DFT results

WV2O6 (P42/mnm) was studied in PBEsol+DMFT, where its largest long-lived d-shell local moment in the paramagnetic state equals 1.906 μB and its largest instantaneous d-shell moment m_inst equals 2.151 μB. The point defect Ti_Co in CoPt3 (Pm-3m) (11.1% Ti) was studied in PBEsol+DMFT, where its largest long-lived d-shell local moment in the paramagnetic state equals 1.657 μB and its largest instantaneous d-shell moment m_inst equals 1.928 μB. Within PBEsol+DMFT, the (10-10) surface of La3IrNi2Zn3 (P-62m) (6.2 Å film) is found to have a largest long-lived d-shell local moment in the paramagnetic state of 0.044 μB, a largest instantaneous d-shell moment m_inst of 0.969 μB and a QP mass enhancement of 1.070. Within PBEsol+DMFT, the point defect Cd_Cu (site 2 of 2) in KCu2NbSe4 (Pm) (1 in 8) is found to have a largest long-lived d-shell local moment in the paramagnetic state of 0.761 μB and a largest instantaneous d-shell moment m_inst of 1.762 μB.